Calculated properties

HSE06 predicts that a P_Ga center in zinc-blende GaAs (F-43m, No. 216) (neutral) (remark: from a small supercell, whose images affect the defect strongly) has a shortest P–As distance around P (×4) of 2.50 Å.